Computed values

At the LDA level, Mg<sub>2</sub>Si (dimagnesium silicide) (Fm-3m, cubic) (at 3 gigapascals) shows a lowest optical phonon at the zone centre (negative if imaginary) of 280.8 cm⁻¹.
According to PBEsol, InY<sub>2</sub>Mg (Fm-3m, cubic) has a computed band gap of 0.0 eV.
According to r2SCAN, AlScLa<sub>2</sub>O<sub>6</sub> (P-6m2, hexagonal) has a hole mass (harmonic mean over directions) of 1.523 m_e.
At the r2SCAN level, ScInN2 (P4/nmm) (+1.5% biaxial strain in the (001) plane, other dimensions held) shows an energy relative to the unstrained cell of 6.875 meV/atom and a mean in-plane stress, positive in tension of 6.244 GPa.
According to rev-vdW-DF2, In<sub>2</sub>Zr<sub>6</sub>N (Fm-3m, cubic) has a volume of 20 Å³/atom.
According to WC, AgCuCdSiSe4 (I-4) (+3.6% uniaxial strain along [110], other dimensions held) (remark: doubtful: the gap is so narrow that the bands may be crossed or inverted) has a computed smallest direct gap of 0.144 eV.
At the PBEsol level, Bi<sub>2</sub>Ca<sub>4</sub>O (I4/mmm, tetragonal) shows a formation energy of -1.6 eV/atom.
According to vdW-DF3-opt2, InPd<sub>2</sub>Pt (P4/mmm, tetragonal) has a formation energy of -0.4 eV/atom.
At the Stillinger-Weber (force field) level, Hg<sub>2</sub>STe (Pmn2<sub>1</sub>, orthorhombic) (at 1.5 gigapascals) (remark: without LO-TO splitting) shows a highest zone-center phonon of 347 cm-1.
According to HSE06, AgPdY<sub>2</sub> (Amm2, orthorhombic) has a computed band gap of 0.0 eV.
At the PBEsol level, Ag<sub>6</sub>Mg<sub>4</sub>SrBa (P6/mmm, hexagonal) (+4.5% (10-10) biaxial strain) shows a volume of 24 Å³/atom.
At the PBEsol level, NbTa<sub>2</sub>TiC<sub>4</sub> (P4/mmm, tetragonal) shows a volume of 11 Å³/atom.